Simulation summary

Formula  Case  Functional  Remark  Number of broken back bonds in the cell
OH-terminated amorphous HfO2 (6.7 nm⁻² initially) after OH-to-F exchange of 5.0 nm⁻²  1.20 nm² slab cell  r2SCAN+rVV10  a rebuilt layer, which a real surface needn't reach; one patch of a glass that a learned potential made  2
HBr/SiO2(0001) (α-quartz, 1.4 molecules nm⁻² adsorbed on the clean siloxane-bridged surface)  1.44 nm² slab cell  r2SCAN+rVV10  a rebuilt layer, which a real surface needn't reach  2